First-principles data

monolayer ZrS2 on a polar monolayer of α-In2Se3-type Al2Se3, 1×1 on 1×1 cells, the polar layer strained to fit, the polar layer's dipole away from ZrS2, which lies on its sixfold side by HSE06-D3(BJ) on r2SCAN+rVV10 geometries (remark: not checked against measurements) → change in electrostatic potential from the vacuum below to the vacuum above -2.044 V
monolayer WSe2 on a polar monolayer of α-In2Se3-type Ga2Se3, 2×2 on √3×√3 cells, rotated by 30°, the polar layer strained to fit, the polar layer's dipole towards WSe2, which lies on its fourfold side by HSE06-D3(BJ) on r2SCAN+rVV10 geometries (remark: not checked against measurements) → change in electrostatic potential from the vacuum below to the vacuum above 1.280 V
ZrS₂/In₂Te₃ heterobilayer with polar α-In₂Se₃-type In₂Te₃, √3×√3 polar layer rotated 30° and strained to the 2×2 ZrS₂ lattice, octahedrally coordinated side toward the overlayer, polarization away from it by HSE06-D3(BJ) on r2SCAN+rVV10 geometries (remark: not checked against measurements) → change in electrostatic potential from the vacuum below to the vacuum above -1.141 V
monolayer PtSe2 on a polar monolayer of CuGaP2Se6, √3×√3 on 1×1 cells, rotated by 30°, the polar layer strained to fit, the polar layer's dipole towards PtSe2, which lies on its side with the Cu by rev-vdW-DF2 (remark: not checked against measurements) → change in electrostatic potential from the vacuum below to the vacuum above 0.275 V